DFT results

compound; system; method; remark; result
low-density amorphous structure of InGaZnO₄ at 5.24 grams per cubic centimetre; "O atom (bonded to 2 In and 2 Zn; 3.84 Å from the defect) at interstitial H (charge +1; as a hydroxyl; nearest metals In at 2.6 Å, In at 2.6 Å, In at 2.9 Å, Ga at 3.1 Å and In at 3.1 Å)"; HSE06 on r2SCAN geometries; "such values missed their lab check; a learned potential made the glass; the sign means little, as η is near 1"; quadrupole coupling C_Q of ¹⁷O 1.85 MHz
SiMeCl3 adsorbed on amorphous SiO2 with 4.1 OH per nm²; molecularly adsorbed at 0.69 per nm²; r2SCAN+rVV10; "one small patch, and a learned potential made the glass; the surface is metastable, as it has a lower form"; "net Bader charge on the adsorbate 0.03 e; vacuum level shift on adsorption -0.24 eV"